DFT results

Co$_5$Pt$_3$Ge$_4$ (Pm) by SOGGA → density of states N(E) averaged over approximately E$_F$ ± 0.4 eV 0.839 states/eV per atom, spin polarization around the Fermi energy -37.87 %, highest spin magnetic moment among all atomic sites 1.168 μB
AgZnGa (P3m1), (11$\bar{2}$0) face, 8.8 Å thin film by LDA → WF 4.6 eV
monoclinic manganese metagermanate, Bi$_{\mathrm{Ge}}$ center, substituted fraction x = 1/8 by TM (remark: not the ground state) → net spin magnetic moment per cell 39 μB, highest spin magnetic moment among all atomic sites 4.507 μB
Cs$_3$KNa$_2$P$_3$H$_3$ (R3) by LDA (remark: doubtful: it includes the strain energy of another functional's geometry) → formation energy -0.4 eV atom⁻¹
In$_3$Ga$_2$P$_5$ (Cm), Cd$_{\mathrm{In}}$ center (site 1 of 3), substituted fraction x = 1/9 by r²SCAN → theoretical max. energy gap near E$_F$ 1.312 eV, theoretical energy gap between occupied and unoccupied states 0.000 eV
CdZn$_5$S$_5$Se (R3), Cu$_{\mathrm{i}}^{×}$ center, calculated in a cell of 24 atoms by r²SCAN-L (remark: doubtful) → net spin magnetic moment per cell 0.335 μB, highest spin magnetic moment among all atomic sites 0.056 μB
BaVO$_3$ (R$\bar{3}$m) by rVV10 (remark: doubtful: the k-mesh, or the interpolation on it, may be too coarse) → spin polarization around the Fermi energy 16.07 %, highest spin magnetic moment among all atomic sites 0.270 μB
strontium hafnium oxide (Cmcm), Mg$_{\mathrm{Sr}}$ center (4-fold site), x_Mg = 12.5% by HSE06 → cell parameter a 8.074 angstrom, lattice parameter b 8.139 angstrom, lattice parameter c 8.141 angstrom, doped-site bond distance d$_{avg}$, averaged over the 4 nearest neighbours 2.164 angstrom, relative variation of the volume per atom -2.247 %
Mg$_6$PtIn$_2$ (P31m), Zn$_{\mathrm{Pt}}$ center, substituted fraction x = 1/6 by HSE06 → density of states N(E) averaged over approximately E$_F$ ± 0.4 eV 0.312 states/eV per atom
magnesium orthogermanate (Fd$\bar{3}$m), Cd$_{\mathrm{Mg}}$ center, substituted fraction x = 1/16 by r²SCAN → cell parameter a 8.292 angstrom, doped-site bond distance d$_{avg}$, averaged over the 6 nearest neighbours 2.225 angstrom, relative variation of the volume per atom 1.616 %
TaV$_2$W$_3$ (P4/mmm), C$_{\mathrm{i}}^{×}$ center, 24 atoms per supercell, pure elements as reference by PBEsol → formation energy E$_f$ -0.3 eV
Ba$_3$SrTa$_2$O$_9$ (P$\bar{3}$m1), Y$_{\mathrm{Ta}}$ center, substituted fraction x = 1/4 by r²SCAN → cell parameter a 6.005 angstrom, lattice parameter c 7.745 angstrom, doped-site bond distance d$_{avg}$, averaged over the 6 nearest neighbours 2.216 angstrom, relative variation of the volume per atom 3.799 %
MgCoZn$_{12}$ (C2/m), (110) face, 11.7 Å thin film by HISS → theoretical band-gap energy 0.0 eV
Heusler NbRu$_2$Al, Ge$_{\mathrm{Al}}$ center, substituted fraction x = 1/8 by r²SCAN → cell parameter a 6.151 angstrom, doped-site bond distance d$_{avg}$, averaged over the 8 nearest neighbours 2.665 angstrom, relative variation of the volume per atom -0.175 %
nickel tantalate (P4$_2$/mnm), Rh$_{\mathrm{Ni}}$ center, substituted fraction x = 1/4 by PBEsol → substitution energy 0.8 eV
TaNb3C2 (Pmn21), (100) surface, 6.1 Å film by r²SCAN → surface energy γ 3.4 J m-2
Sc$_2$In$_2$AlGa$_2$N$_7$ (Cm) by HSE06 → calculated density 6.411 g/cm3, average nearest-neighbor distance 2.096 angstrom, cell parameter a 9.895 angstrom, lattice parameter b 4.464 angstrom, lattice parameter c 6.922 angstrom, ∠(a, c) of the conventional cell 98.34 deg
In$_2$AlP$_2$As (Cm), In$_{\mathrm{Al}}^{×}$ center, 36 atoms per supercell, pure elements as reference by r²SCAN → formation energy E$_f$ 0.7 eV
Cu$_4$Zn$_5$ (I4/mmm), Cd$_{\mathrm{Zn}}$ center (next to 6 Cu and 6 Zn), substituted fraction x = 1/15 by r²SCAN → cell parameter a 8.002 angstrom, lattice parameter c 3.639 angstrom, doped-site bond distance d$_{avg}$, averaged over the 12 nearest neighbours 2.696 angstrom, relative variation of the volume per atom 2.142 %
Ca$_2$MgPAs (Cmc2$_1$), (010) face, 7.9 Å thin film by HSE06 → E$_{vac}$ − E$_{CBM}$ 2.0 eV
scandium orthoaluminate perovskite (Pnma), Li$_{\mathrm{Al}}$ center, substituted fraction x = 1/8 by DD-RSH-CAM → theoretical max. energy gap near E$_F$ 5.633 eV, net spin magnetic moment per cell 2 μB, highest spin magnetic moment among all atomic sites 0.672 μB
BaSr7Ti8O24 (Pm-3m) by PBEsol+U → theoretical max. energy gap near E$_F$ 2.330 eV, theoretical energy gap between occupied and unoccupied states 2.330 eV
permingeatite (Cu$_3$SbSe$_4$), In$_{\mathrm{Sb}}$ center, substituted fraction x = 1/4 by r²SCAN+SOC (remark: doubtful: it includes the strain energy of another functional's geometry) → substitution energy -1.4 eV
Au$_2$Ag$_8$Zn (C2/m), (110) face, 7.8 Å thin film by LDA → WF 4.5 eV